First-principles data

Task: estimate the r²SCAN result for monoclinic La1 O8 Sc1 Ta2 [C2, No. 5].
Answer: min. Sc–1NN distance 2.167 Å and first-shell Sc bond distance (max.) 2.542 Å

Q: What does r²SCAN give for monoclinic Hf1 Mg1 N4 Sc2 [P2/m, No. 10]?
A: The min. Sc–1NN distance is 2.217 Å and the first-shell Sc bond distance (max.) is 2.271 Å.